First-principles data

[DD-PBE0 on HSE06 geometries] zinc-blende silicon carbide, oxygen–vacancy complex (O_C–V_Si), 3C polytype, charge 0, spin 1, about C3v symmetry (remark: such values missed their lab check; not corrected for spin contamination): DSS = 1908 MHz, absolute value of the rhombic ZFS parameter E (spin-spin part) = 0.00 MHz
[PBEsol on HSE06 geometries] quartz (silica) (space group P3₂21, no. 154), boron–carbon complex (B_Si–C_O), charge -1, spin 1, about C1 symmetry (remark: such values missed their lab check; not corrected for spin contamination; values under 150 MHz may be the supercell's): DSS = 20998 MHz, absolute value of the rhombic ZFS parameter E (spin-spin part) = 121 MHz
[PBEsol on HSE06 geometries] diamond (carbon), vacancy–hydrogen complex (V_C–Hᵢ), charge 0, spin 3/2, about C3v symmetry (remark: such values missed their lab check; a state with opposed spins is lower; not HSE06's ground state; not corrected for spin contamination): DSS = 1481 MHz, absolute value of the rhombic ZFS parameter E (spin-spin part) = 0.00 MHz
[DD-PBE0 on HSE06 geometries] wurtzite AlN (space group P63mc), Al on N's site, charge +1, spin 3/2, about C3v symmetry (remark: such values missed their lab check; not corrected for spin contamination; values under 150 MHz may be the supercell's): DSS = -124 MHz, absolute value of the rhombic ZFS parameter E (spin-spin part) = 0.00 MHz
[PBEsol on HSE06 geometries] β-Si3N4 (space group P63/m), interstitial C, charge 0, spin 1, about Cs symmetry (remark: such values missed their lab check; not corrected for spin contamination; values under 150 MHz may be the supercell's): DSS = 33670 MHz, absolute value of the rhombic ZFS parameter E (spin-spin part) = 86 MHz
[HSE] diamond cubic Si (space group Fd-3m), vacancy of Si next to interstitial H, charge -1, spin 1, about C3v symmetry (remark: such values missed their lab check; the ground state is unsure; not corrected for spin contamination): DSS = 710 MHz, absolute value of the rhombic ZFS parameter E (spin-spin part) = 0.00 MHz
[PBEsol on HSE06 geometries] MgO (space group Fm-3m), C on O's site, charge +2, spin 1, about C2v symmetry (remark: such values missed their lab check; this charge is never the stable one; not corrected for spin contamination; values under 150 MHz may be the supercell's): DSS = 18573 MHz, absolute value of the rhombic ZFS parameter E (spin-spin part) = 41 MHz
[DD-PBE0 on HSE06 geometries] wurtzite gallium nitride, native nitrogen interstitial, charge +1, spin 1, about Cs symmetry (remark: such values missed their lab check; not corrected for spin contamination; values under 150 MHz may be the supercell's): DSS = 16934 MHz, absolute value of the rhombic ZFS parameter E (spin-spin part) = 59 MHz
[r2SCAN on HSE06 geometries] bixbyite In2O3 (space group Ia-3), N on O's site, charge +3, spin 1, about C1 symmetry (remark: such values missed their lab check; not corrected for spin contamination): DSS = 35196 MHz, absolute value of the rhombic ZFS parameter E (spin-spin part) = 270 MHz
[DD-PBE0 on HSE06 geometries] alpha-Al2O3 (space group R-3c), N on O's site next to N on O's site, charge +2, spin 1, about C1 symmetry (remark: such values missed their lab check; not corrected for spin contamination): DSS = 20883 MHz, absolute value of the rhombic ZFS parameter E (spin-spin part) = 198 MHz